optB88-vdW on rev-vdW-DF2 geometries gives an ordered monolayer of the thiol C11H24OS (R-SH → RS* + ½ H2, R = 11-hydroxyundecyl) on bare Cu(111) (3.64 molecules per nm², 1 per cell) (remark: this kind of calculation missed its lab check; without the metal adatoms that real thiolates bind; such changes were mostly too negative; noisy by about 0.05 eV) a work function difference (coated minus uncoated) of -1.16 eV.

rev-vdW-DF2 gives an ordered monolayer of the silanetriol C11H26O4Si (O-H* + R-Si(OH)3 → O-Si(OH)2R* + H2O, R = 11-hydroxyundecyl) on OH-terminated α-Al2O3(0001) with a bridging OH density of 15.3 nm⁻² (3.41 molecules/nm², 2 per cell) (remark: this kind of calculation missed its lab check; such changes were mostly too negative; the silanes aren't cross-linked) a work function change upon coating (vacuum level shift, no band bending) of 1.78 eV.